Within HSE06 hybrid DFT, Ni on Al's site in wurtzite AlN (P63mc) (charge -2, spin 1/2, about Cs symmetry, nucleus: N with 3 Al at 1.82 Å and 1 Ni at 2.06 Å, 2.06 Å from the atom with the most spin) is found to have an isotropic ¹⁴N hyperfine coupling a of 4.83 MHz, an axial ¹⁴N hyperfine coupling b (A∥ = a + 2b) of 1.11 MHz, a quadrupole coupling eQVzz/h of ¹⁴N of 0.39 MHz, a field-gradient asymmetry η of 0.08, a net spin on the atom (in its Voronoi cell) of 0.008 electrons and a net s spin on the atom (in its PAW sphere) of 0.001 electrons.